crystal, space group, case, theory, remark, principal ¹³C hyperfine value (smallest in size) [MHz], principal ¹³C hyperfine value (middle in size) [MHz], principal ¹³C hyperfine value (largest in size) [MHz], core-polarization part of the isotropic ¹³C hyperfine coupling [MHz]
diamond (C), -, "substitutional sulfur impurity, charge -1, spin 1/2, about C2v symmetry, nucleus: C with 4 C at 1.53 to 1.58 Å, 2.67 Å from the atom with the most spin, mean of 2 alike", HSE06, probably depends on the cell's size, 72.3, 72.9, 74.3, 1.63
4H-SiC, P63mc, "ruthenium in an interstitial position, 4H polytype, charge +1, spin 1/2, about Cs symmetry, nucleus: C with 4 Si at 1.86 to 1.98 Å and 1 Ru at 2.35 Å, 2.35 Å from the atom with the most spin", HSE06, "rough, as it's sensitive to the k-mesh", 28.2, 28.8, 45.4, -4.38